DFT results

We ran rev-vdW-DF2 on RhCl(PF3)2 adsorbed on the Rh(111) surface and found that its nearest-neighbor distance from adsorbate Rh to surface Rh is 2.53 Å, its shortest interfacial Cl–Rh bond, adsorbate Cl to surface Rh is 2.37 Å, its shortest interfacial P–Rh bond, adsorbate P to surface Rh is 2.22 Å, its rhodium–chlorine bond length in the adsorbate is 2.41 Å, its longest Rh-P bond length in the adsorbate is 2.43 Å and its longest F-P bond length in the adsorbate is 1.65 Å.